DFT results

(111) B2Ni5Sc3 surface (#127) / DFT (r2SCAN) / work function: 3.65 eV
Ru2TiSi (Fm-3m), (110) surface / DFT (r2SCAN) / work function: 4.36 eV